First-principles data

[r2SCAN meta-GGA] amorphous InGaZnO4 of low density (5.53 g/cm³), Ga atom (bonded to 4 O; 3.89 Å from the defect) at an O vacancy (charge +2; the missing O was bonded to 2 In and 1 Zn; nearest metals In at 2.2 Å, In at 2.4 Å, Zn at 2.6 Å, Zn at 3.7 Å and Zn at 3.7 Å) (remark: not checked against measurements; a learned potential made the glass; without the cell's charged background, about 0.2 eV higher per unit of positive charge; with the core hole its sign may differ): initial-state Ga 1s core-level shift (CLS) from the mean Ga binding energy in the defect-free film = -0.32 eV, ΔE_B(Ga 1s, initial state) with respect to the same site in the defect-free cell = 0.00 eV